## Ca2O6TaW (space group No. 146), absolute temperature 300 K
r2SCAN+U results
median mean free path of heat carriers: 17 nm
median v_g of heat-carrying phonons: 3.1 km/s
median relaxation time of heat-carrying phonons: 4.6 ps

## Se8V3W (space group No. 8), absolute temperature 300 K
r2SCAN+rVV10 results
median mean free path of heat carriers: 86 nm
median v_g of heat-carrying phonons: 2.4 km/s
median relaxation time of heat-carrying phonons: 33 ps

## MgNiO6Pt2 (space group No. 65), absolute temperature 300 K
r2SCAN+U results
median mean free path of heat carriers: 140 nm
median v_g of heat-carrying phonons: 3.4 km/s
median relaxation time of heat-carrying phonons: 35 ps

## Al2SSe3Zn (space group No. 1), absolute temperature 600 K
r2SCAN results
median mean free path of heat carriers: 68 nm
median v_g of heat-carrying phonons: 2.6 km/s
median relaxation time of heat-carrying phonons: 24 ps

## Sr2MnHfO6 (space group C2/m), at 600 K
r2SCAN+U results
median mean free path of heat carriers: 1.3 nm
median v_g of heat-carrying phonons: 2.6 km/s
median relaxation time of heat-carrying phonons: 0.60 ps

## GeO6TeZn (space group No. 149), absolute temperature 600 K
r2SCAN results
median mean free path of heat carriers: 8.9 nm
median v_g of heat-carrying phonons: 3.3 km/s
median relaxation time of heat-carrying phonons: 2.9 ps

## CoIrO8Sc2 (space group No. 65), absolute temperature 300 K
r2SCAN+U results
median mean free path of heat carriers: 29 nm
median v_g of heat-carrying phonons: 3.5 km/s
median relaxation time of heat-carrying phonons: 7.8 ps

## BaFTe2Y (space group No. 123), absolute temperature 300 K
r2SCAN+rVV10 results
median mean free path of heat carriers: 8.6 nm
median v_g of heat-carrying phonons: 3.5 km/s
median relaxation time of heat-carrying phonons: 2.2 ps

## BiCaO6Ru (space group No. 163), absolute temperature 300 K
r2SCAN results
median mean free path of heat carriers: 38 nm
median v_g of heat-carrying phonons: 2.5 km/s
median relaxation time of heat-carrying phonons: 15 ps

## eta2-AlCu (space group No. 12), absolute temperature 600 K
r2SCAN results
median mean free path of heat carriers: 20 nm
median v_g of heat-carrying phonons: 3.4 km/s
median relaxation time of heat-carrying phonons: 5.7 ps

## BCl6Sc4 (space group No. 55), absolute temperature 600 K
r2SCAN results
median mean free path of heat carriers: 11 nm
median v_g of heat-carrying phonons: 2.5 km/s
median relaxation time of heat-carrying phonons: 3.9 ps

## CuF4Na2 (space group No. 14), absolute temperature 300 K
r2SCAN results
median mean free path of heat carriers: 6.4 nm
median v_g of heat-carrying phonons: 2.5 km/s
median relaxation time of heat-carrying phonons: 2.3 ps

## Ca2O3Zn (space group No. 36), absolute temperature 600 K
r2SCAN results
median mean free path of heat carriers: 15 nm
median v_g of heat-carrying phonons: 3.4 km/s
median relaxation time of heat-carrying phonons: 4.1 ps

## La2PdO4 (space group P4/ncc), at 600 K
r2SCAN results
median mean free path of heat carriers: 32 nm
median v_g of heat-carrying phonons: 2.4 km/s
median relaxation time of heat-carrying phonons: 13 ps

## AcClHI (space group No. 160), absolute temperature 300 K
r2SCAN+rVV10 results
median mean free path of heat carriers: 41 nm
median v_g of heat-carrying phonons: 1.9 km/s
median relaxation time of heat-carrying phonons: 18 ps

## ordered Ba0.2Sr0.4Ca0.4F2 (space group No. 139), absolute temperature 300 K
r2SCAN results
median mean free path of heat carriers: 11 nm
median v_g of heat-carrying phonons: 2.5 km/s
median relaxation time of heat-carrying phonons: 4.8 ps